AlxGa1−xAs (x = 0.8125)/AlAs1−xPx (x = 0.375) heterojunction, strained to GaAs (110) by HSE06 + SOC -> conduction-band edge of the second layer above that of the first layer -0.221 eV, valence-band edge of the first layer above that of the second layer 0.246 eV, calculated bandgap of the first layer 1.961 eV, calculated bandgap of the second layer 1.986 eV
In0.4375Al0.125Ga0.4375P/Ge heterojunction, strained to Ge (110) by HSE06 + SOC (remark: this method failed a lab check: barrier for electrons) -> conduction-band edge of the second layer above that of the first layer -0.311 eV
InxAl1−xAs (x = 0.1875)/In0.25Ga0.75As0.5P0.5 heterojunction, strained to GaAs (001) by HSE06 + SOC -> conduction-band edge of the second layer above that of the first layer -0.116 eV, valence-band edge of the first layer above that of the second layer -0.175 eV, calculated bandgap of the first layer 1.848 eV, calculated bandgap of the second layer 1.556 eV
AlAs/GaAs0.5Sb0.5 on In0.1875Al0.8125As(001) by HSE06 + SOC -> conduction-band edge of the second layer above that of the first layer 0.052 eV, valence-band edge of the first layer above that of the second layer -1.094 eV, calculated bandgap of the first layer 1.874 eV, calculated bandgap of the second layer 0.832 eV